Simulation summary

[HSE] Mo3 Si2 V3 in R32, #155: calculated band gap = 0.00 eV
[HSE] Co1 Fe1 Ga1 Ti1 in F-43m, #216: calculated band gap = 1.03 eV
[HSE] H2 In1 K1 in Cmcm, #63: calculated band gap = 1.60 eV
[DD-r2SCANH] Br6 Cd1 Pb1 in R-3, #148: calculated band gap = 1.22 eV
[LDA] Co1 La1 P1 in I4₁md, #109: calculated band gap = 0.00 eV
[r²SCAN] LaNiCuSi in P63mc: calculated band gap = 0.00 eV
[HSE] Al1 Sc1 Y2 in P4/mmm, #123: calculated band gap = 0.00 eV
[r2SCAN+D4] Ag1 Cs1 I2 in P4/nmm, #129: calculated band gap = 1.75 eV
[PBE0] Cs2 F6 K1 Rh1 in Fm-3m, #225: calculated band gap = 5.24 eV
[r2SCAN0] Cs1 S3 Si1 in P-1, #2, +1.5% strain along [100], no Poisson relaxation: calculated band gap = 4.22 eV
[HSE] BeZnTe2 in P-4m2: calculated band gap = 2.57 eV
[HISS] CsSr2F5 in I4/mmm: calculated band gap = 8.89 eV